Formula & Case & Method & Remark & Isotropic component of the ¹⁷⁷Hf hyperfine tensor [MHz] & Dipolar ¹⁷⁷Hf hyperfine coupling constant T (A∥ = a_iso + 2T) [MHz] \\
\hline
ferroelectric orthorhombic hafnium oxide & (Al_Hf–Hᵢ) defect complex, charge -1, spin 1/2, about C1 symmetry, nucleus: Hf with 7 O at 2.03 to 2.27 Å, 5.91 Å from the atom with the most spin & r2SCAN on HSE06 geometries & hardly checked against measurements for such a metal; this charge is never the stable one; the electron may be partly the host's own; the orbital term is left out, and may be large; the isotropic part lacks core polarization & 12.5 & 0.34 \\